Calculated properties

With DFT-HSE06, we obtain for monoclinic cadmium hafnium oxide Cd2HfO4 (space group #12) (+1.5% biaxial strain parallel to (001)) a longest distance from O to its first shell of neighbours of 2.251 Å and a strain normal to the (001) plane of -0.129 %.

Calculations on monoclinic strontium metavanadate (space group #12) (under 4 GPa pressure) with DFT-r2SCAN yield a longest distance from O to its first shell of neighbours of 2.068 Å and a change in volume of -4.945 %.